DFT results

Zn2Ti3O8 [P4_332, no. 212] by HSE06 → E_f -2.7 eV atom⁻¹